Computed values

oxygen-vacancy–hydrogen complex near the interface of SiO2-capped polar GaN, a-SiO2/GaN(0001) Ga-face, interface 1, 1.2 Å into the a-SiO2; TASK (remark: one site in one model; the passivant doesn't stay bonded at the defect; includes a wider rearrangement of the stack; the same calculation in HSE06 missed its lab check); transition level above valence band of GaN (+3/+1): 0.88 eV